Simulation summary

tantalum metal, (110) film, thickness ≈ 14 Å
functional: DFT-PBE
N(E) within ~0.2 eV of EF: 1.241 states/eV per atom

(101) BaCo2As2 surface (No. 139), t_film = 3.7 Å
functional: CHGNet 0.3.0 (machine-learned potential)
surface energy per unit area: 0.72 J/m2

Hf2SnS6 (No. 12), sheet, 2-layer stack
functional: rev-vdW-DF2
VBM depth below vacuum: 6.70 eV

(11-20) hexagonal MnCoGe surface, t_film = 6.1 Å
functional: DFT-PBEsol
net spin moment: 1.27 Bohr magnetons per atom

BiSb3Se2Te4 (No. 8)
functional: MACE-MPA-0 (machine-learned potential)
formation energy: -0.22 eV/atom

Al7P3As4 (No. 5), Al-site Ge (site 2 of 4), 1 of 14 replaced
functional: DFT-HSE06
remark: doubtful
total spin moment per cell: 0.485 μB
maximum site-projected spin moment: 0.073 μB

ordered GeS0.5Se0.5 (No. 26)
functional: rev-vdW-DF2
average volume per atom: 22.2 Å³ per atom

(11-20) RuCuAl4 surface (No. 166), t_film = 8.2 Å
functional: SevenNet-l3i5 (machine-learned potential)
surface energy per unit area: 1.26 J/m2

ordered LiBr0.25Cl0.75 (No. 221)
functional: DFT-PBEsol
static dielectric constant: 15.0

(010) ordered Hf0.5Ti0.5Si surface (No. 11), t_film = 9.2 Å
functional: DFT-PBE
N(E) within ~0.2 eV of EF: 0.467 states/eV per atom

(010) brookite titania surface, t_film = 9.3 Å
functional: Buckingham (force field)
surface energy per unit area: 2.17 J/m2
expt.: TiO2 (brookite, Pbca): mean surface energy 1 J/m² (calorimetry)

(110) zinc-blende cadmium(II) telluride surface, t_film = 4.7 Å
functional: DFT-HSE06
theoretical minimum direct band gap: 2.712 eV
expt.: bulk CdTe (zincblende, F-43m): band gap 1.49 eV (298 K, direct)